Simulation summary

## Ir diffusion along the coincidence interface of Rh(111) with Ti-terminated TiN(111), matched at 16:13 surface cells, rotated by 13.9°, TiN strained by -0.4% and -0.4%
r2SCAN results
remark: this method missed its lab check; an idealized interface; metastable, as the host can rebuild around the defect
energy of the pair of substitutional Ir and a vacancy on Rh sites above the most stable state of Ir there: 1.40 eV